Simulation summary

When elpasolite BiNaCs2F6 (#225) is calculated with GGA-PBE, the bulk modulus is 29 GPa. When Na2HgSn (P63/mmc) is calculated with r²SCAN, the formation energy per atom is -0.29 eV/atom.